Computed values

- CuCo2AlO4 (space group C2/m), -0.75% biaxial strain in the (001) plane: PBEsol mean density of states in a window of roughly ±0.2 eV centred on E_F 0.332 states/eV per atom, strain energy per atom 1.393 meV atom⁻¹, mean in-plane stress σ_∥ (positive = tensile) -2.797 GPa
- MoSiC₂ (space group P6₃mc), ε_biax = +1% in the (0001) plane: PW91 (remark: doubtful: the average over energy may be far from the value at the Fermi level itself, and can even change the other way) mean density of states in a window of roughly ±0.2 eV centred on E_F 0.347 states/eV per atom
- Cu₂AgNi (space group R-3m): WC mean density of states in a window of roughly ±0.2 eV centred on E_F 0.548 states/eV per atom, average Fermi velocity 5.318 10⁵ m/s, largest local spin magnetic moment μ_spin 0.000 μB
- Cu₃SbTe₄ (space group Pm-3m): rSCAN (remark: doubtful) mean density of states in a window of roughly ±0.2 eV centred on E_F 0.529 states/eV per atom
- B2 RuAl (space group Pm-3m): RPBE mean density of states in a window of roughly ±0.2 eV centred on E_F 0.839 states/eV per atom, average Fermi velocity 5.303 10⁵ m/s
- PdPtFe₂ (space group Pmmm): LDA mean density of states in a window of roughly ±0.2 eV centred on E_F 0.703 states/eV per atom, average Fermi velocity 4.112 10⁵ m/s, spin polarisation in the vicinity of the Fermi level -30.14 %, largest local spin magnetic moment μ_spin 2.701 μB
- Pt3Al (space group Pm-3m), -1.6% biaxial strain in the (001) plane: r2SCAN mean density of states in a window of roughly ±0.2 eV centred on E_F 0.637 states/eV per atom, average Fermi velocity 4.054 10⁵ m/s, strain energy per atom 8.879 meV atom⁻¹, mean in-plane stress σ_∥ (positive = tensile) -6.199 GPa
- InBNAs (space group P3m1), at 2 GPa: LDA mean density of states in a window of roughly ±0.2 eV centred on E_F 0.390 states/eV per atom
- Co₂Ge (space group P6₃/mmc), pressurized to 15 GPa: PBEsol mean density of states in a window of roughly ±0.2 eV centred on E_F 0.932 states/eV per atom
- PbSnBi2 (space group R3m): revPBE+D3(BJ) mean density of states in a window of roughly ±0.2 eV centred on E_F 0.555 states/eV per atom, average Fermi velocity 9.538 10⁵ m/s
- WReS4 (space group P-6m2): PBE mean density of states in a window of roughly ±0.2 eV centred on E_F 0.486 states/eV per atom, spin polarisation in the vicinity of the Fermi level 27.11 %, largest local spin magnetic moment μ_spin 0.524 μB
- bcc Sb: LDA mean density of states in a window of roughly ±0.2 eV centred on E_F 0.598 states/eV per atom, average Fermi velocity 14.58 10⁵ m/s
- Y2Co2O3S3 (space group P-4m2): PBEsol mean density of states in a window of roughly ±0.2 eV centred on E_F 0.646 states/eV per atom, spin polarisation in the vicinity of the Fermi level -32.19 %, largest local spin magnetic moment μ_spin 0.483 μB
- B2NP (space group P-3m1): PBEsol mean density of states in a window of roughly ±0.2 eV centred on E_F 0.276 states/eV per atom, average Fermi velocity 9.977 10⁵ m/s
- AlAgCoAs (space group Pm), ε_biax = -0.75% in the (001) plane: PBE mean density of states in a window of roughly ±0.2 eV centred on E_F 0.568 states/eV per atom, strain energy per atom 0.620 meV atom⁻¹, mean in-plane stress σ_∥ (positive = tensile) -0.962 GPa
- CoAl (space group Cm): PBE mean density of states in a window of roughly ±0.2 eV centred on E_F 0.827 states/eV per atom, spin polarisation in the vicinity of the Fermi level -24.39 %, largest local spin magnetic moment μ_spin 0.553 μB